{"formula": "gaseous c-C4H6F2", "case": "name: 1,1-difluorocyclobutane", "xc": "binary-encounter-Bethe (BEB) theory on Hartree-Fock orbitals with an ωB97M-V threshold", "remark": "not checked against measurements", "electron impact energy at maximum σ_ion [eV]": 92}
{"formula": "gaseous nPrSH", "case": "name: 1-propanethiol", "xc": "binary-encounter-Bethe (BEB) theory on Hartree-Fock orbitals with an ωB97M-V threshold", "remark": "not checked against measurements", "electron impact energy at maximum σ_ion [eV]": 70}
{"formula": "gaseous tBuCHO", "case": "name: 2,2-dimethylpropanal", "xc": "binary-encounter-Bethe (BEB) theory on Hartree-Fock orbitals with an ωB97M-V threshold", "remark": "not checked against measurements", "electron impact energy at maximum σ_ion [eV]": 81}
{"formula": "gaseous i-C3F7", "case": "name: heptafluoroisopropyl radical", "xc": "binary-encounter-Bethe (BEB) theory on Hartree-Fock orbitals with an ωB97M-V threshold", "remark": "not checked against measurements", "electron impact energy at maximum σ_ion [eV]": 127}
{"formula": "gaseous GeOF2", "case": "name: difluorooxogermanium", "xc": "binary-encounter-Bethe (BEB) theory on Hartree-Fock orbitals with an ωB97M-V threshold", "remark": "not checked against measurements", "electron impact energy at maximum σ_ion [eV]": 104}